Calculated properties

## [SrCl(H2O)7]+ in aqueous media, singlet, square-antiprismatic coordination
B3LYP-D4/C-PCM with 12 explicit outer waters results
mean bond length from Sr to Cl: 3.007 Å
mean bond length from Sr to water: 2.677 Å
number of hydrogen bonds donated to the outer waters: 13
number of hydrogen bonds accepted from the outer waters: 7